Simulation summary

1. Mg3Mo4N8 in P63/mmc, no. 194: r2SCAN net magnetic moment 0.00 μB/atom
2. Ta7Ru16Al9 in Fm-3m, no. 225, (3 3 1) slab: r2SCAN surface energy 3.12 J/m2
3. Fe4GaAl5 in Pmmm, no. 47: r2SCAN density 5.49 g/cm³, energy above competing phases 91 meV/atom, cohesive energy 4.09 eV/atom, states at Fermi level 0.38 per eV per atom
4. CsU2Pt4 in Immm, no. 71: r2SCAN formation energy -0.53 eV/atom